| crystal | system | method | remark | clamped-ion piezoelectric constant e33 [C/m²] | internal-strain part of the piezoelectric constant e33 [C/m²] | clamped-ion elastic constant C33 [GPa] |
|---|---|---|---|---|---|---|
| polar orthorhombic (Pca21) HfO2 with Ba on 6.25% of the cation sites and W on 6.25% of the cation sites | stress-free, one quasi-random Hf28Ba2W2O64 cell, single domain, axis 1 the long one and 3 along the polarization as counted from fluorite | r²SCAN+rVV10 | - | 0.61 | -2.50 | 439 |
| Hf0.5Zr0.5O2:Tb (Pca2₁, 18.8% cation-site substitution, 4.69% of O sites vacant for charge balance) | σ = 0, Hf13Zr13Tb6O61 SQS (one configuration), monodomain, direction 1 = longest axis, direction 3 = +P defined from the fluorite structure | r²SCAN+rVV10 | the polar phase is strongly distorted; a more distorted form of the stress-free polar phase is lower | 0.41 | -0.69 | 420 |